Crystal, Space group, Case, Method, Remark, Result
CuGaSTe, Cc, -, GGA-PBEsol, -, mean electron mass 0.08 m_e
gallium aluminum nitride (Ga2AlN3), C2221, "neutral vacant gallium site (Va_Ga) (site 1 of 2), relative to the pure elements, supercell of 48 atoms", HSE, doubtful: it includes the strain energy of another functional's geometry, defect formation energy 7.84 eV
VMn2Co intermetallic, Fm-3m, -, LDA, doubtful, net moment 1.15 μB/atom
Hf2Ti2Al3 intermetallic, Cmmm, "zirconium incorporated on the hafnium sublattice (Zr_Hf), 1 in every 8 substituted", HSE, -, substitution energy -0.07 eV
Pb3SnSe4, C2/m, "(010) surface, 6.4 Å film", LDA, doubtful: it includes the strain energy of another functional's geometry, surface energy 0.64 J/m2
Cu4Zn2SiGeSe8, Amm2, -, r²SCAN, -, median energy of the optical transitions 4.155 eV; energy of mixing from Cu2ZnGeSe4 and Cu2ZnSiSe4 in the I-42m structure 0.899 meV/atom
HfPd9Sn2, P4/mmm, "neutral Pd vacancy (site 1 of 4), 24-atom cell", LDA, -, density of states within about 0.4 eV of the Fermi level 0.263 states/eV per atom
yttrium scandium nitride (YSc7N8), Fm-3m, "neutral vacant nitrogen site (Va_N) (next to 5 Sc and 1 Y), relative to the pure elements, supercell of 32 atoms", HSE, doubtful: it includes the strain energy of another functional's geometry, defect formation energy 3.73 eV
manganese aluminum fluoride (MnAlF5), Cmcm, "germanium incorporated on the aluminum sublattice (Ge_Al), 1 in every 6 substituted", r²SCAN+rVV10, -, largest spin moment on one atom 4.363 μB
TaRuAu, I4mm, -, N12, -, energy of formation -0.15 eV/atom
PdNi4, I4/mmm, "(101) surface, 10.1 Å film", HSE, "doubtful: the cells may be in different spin or electronic states, so their differences needn't come from the stated change", density of states within about 0.2 eV of the Fermi level 0.307 states/eV per atom; spin polarisation near the Fermi level -25.21 %; largest spin moment on one atom 1.237 μB
ScHfMo4 intermetallic, F-43m, "neutral molybdenum on the hafnium site (Mo_Hf), relative to the pure elements, supercell of 24 atoms", GGA-PBEsol, -, defect formation energy 1.15 eV
lanthanum aluminum antimonide (La6AlSb2), P-62m, "(10-10) surface plane, film 7.3 angstroms in thickness", rMS-RPBEl, -, calculated band gap 0.00 eV
CdHg2STe2, Cmc21, -, GGA-PBEsol, -, lowest optical phonon at the zone centre (negative if imaginary) 20.94 cm⁻¹
zircon LuVO4, -, "erbium incorporated on the vanadium sublattice (Er_V), 1 in every 6 substituted", r²SCAN, -, net spin moment of the cell 4.998 μB; largest spin moment on one atom 3.105 μB
lanthanum gallium oxide (La3GaO), P4/mmm, "(110) surface plane, film 8.0 angstroms in thickness", GGA-PBEsol, -, work function 2.84 eV
CrIn2SbO8, Cmmm, "fluorine incorporated on the oxygen sublattice (F_O) (next to 1 Cr), 1 in every 16 substituted", GGA-PBEsol, -, calculated gap between filled and empty levels 0.000 eV
Ta4ScV7 intermetallic, C2221, pair in the middle configuration, r²SCAN, "doubtful: the average over energy may be far from the value at the Fermi level itself, and can even change the other way", density of states within about 0.4 eV of the Fermi level 1.166 states/eV per atom
Bi2SeO6, Ccce, "(110) surface plane, film 10.7 angstroms in thickness", LDA, -, calculated band gap 2.61 eV
tetragonal Ag2CdI4, I-42m, "(101) surface plane, film 17.0 angstroms in thickness", r²SCAN, -, surface energy 0.11 J/m2
Ca2Ni intermetallic, Pnma, -, LDA, doubtful: it includes the strain energy of another functional's geometry, energy of formation -0.11 eV/atom
plutonium osmium boride (PuOsB2), Pnma, "tantalum incorporated on the plutonium sublattice (Ta_Pu), 1 in every 8 substituted", GGA-PBEsol, -, density of states within about 0.4 eV of the Fermi level 1.148 states/eV per atom; spin polarisation near the Fermi level 77.39 %; net spin moment of the cell 30.08 μB; largest spin moment on one atom 4.039 μB
MgYAl4, P-3m1, "(10-10) surface, 9.5 Å film", HSE, doubtful: it includes the strain energy of another functional's geometry, surface energy 1.04 J/m2
Hf2TiGeO8, P2/m, "neutral vacant oxygen site (Va_O) (next to 2 Ge and 1 Hf), 24-site supercell", HSE, -, mean outward shift of the defect site's first shell of neighbours 0.040 Å; largest shift of a host atom 0.151 Å
ordered In0.5Ga0.5S0.5Se0.5, C2/m, "germanium incorporated on the gallium sublattice (Ge_Ga), 1 in every 6 substituted", LDA, "doubtful: the moment doesn't fit the electron count, so bands are partly filled on this k-mesh", net spin moment of the cell 0.737 μB; largest spin moment on one atom 0.106 μB
ordered Cd0.75Zn0.25Se0.5Te0.5, Amm2, "neutral tellurium on the zinc site (Te_Zn), 32-site supercell", r²SCAN, -, calculated widest gap near the Fermi level 0.395 eV; calculated gap between filled and empty levels 0.395 eV
CaMg5Sn6 intermetallic, C2/m, "(010) surface plane, film 7.2 angstroms in thickness", GGA-PBEsol, -, density of states within about 0.2 eV of the Fermi level 0.511 states/eV per atom
Cs2SeO3, P-3m1, -, GGA-PBEsol, doubtful, mean electron mass 2.15 m_e
β-InSe, -, "tantalum incorporated on the indium sublattice (Ta_In), 1 in every 16 substituted", GGA-PBEsol, "doubtful: the moment doesn't fit the electron count, so bands are partly filled on this k-mesh", net spin moment of the cell 1.778 μB; largest spin moment on one atom 1.528 μB
ordered Hf0.5Ti0.5MoN, Imma, -, MACE-MPA-0 (machine-learned potential), -, bulk modulus 250 GPa
cesium silver copper bromide (Cs2AgCuBr6), I4/mmm, "(100) surface plane, film 11.1 angstroms in thickness", r²SCAN, -, ionization energy 6.35 eV
ordered Ca3Sn0.5Si0.5O, Fm-3m, -, SevenNet-l3i5 (machine-learned potential), -, energy of formation -1.55 eV/atom